First-principles data

La2Pd3ZnSi4 (space group P-4m2) by r²SCAN => bulk modulus B 121 GPa
Rb2CoPdO4 (space group Amm2) by r2SCAN+U => 4p orbital population per Rb atom (occupied states) 6.0, VBM-referenced center of mass of the occupied Rb 4p partial DOS -10.12 eV, 3d orbital population per Co atom (occupied states) 6.9, VBM-referenced center of mass of the occupied Co 3d partial DOS -4.56 eV, 4d orbital population per Pd atom (occupied states) 8.5, VBM-referenced center of mass of the occupied Pd 4d partial DOS -1.83 eV